First-principles data

CrIr3 (space group R-3m, no. 166) / DFT (r2SCAN) (remark: doubtful: two programs disagree under PBEsol) / magnetization M 0.32 μB per atom
Ru2RhCo (space group P2/m, no. 10), on the lattice of Ru2RhPt / DFT (LDA) / magnetization M 0.01 μB per atom
CaInVF6 (space group P312, no. 149), -1.5% uniaxial strain along [0001] / WC / magnetization M 0.22 μB per atom
Fe8SbAs2P (space group Imm2, no. 44) / hybrid DFT (HSE06) (remark: doubtful: the cell isn't fully relaxed) / magnetization M 2.16 μB per atom
MgV2F6 (space group C2/m) / DFT (r2SCAN) (remark: not the ground state) / magnetization M 0.67 μB per atom
1T-vanadium ditelluride, -4.5% biaxial strain in the (0001) plane / HSE12s / magnetization M 0.57 μB per atom
Fe4Al3 (space group I4/mmm, no. 139), +1.5% uniaxial strain along [001] / hybrid DFT (HSE06) / magnetization M 1.55 μB per atom
Mn3ZnO4 (space group P-43m, no. 215) / DFT (PBEsol) (remark: not the ground state) / magnetization M 1.87 μB per atom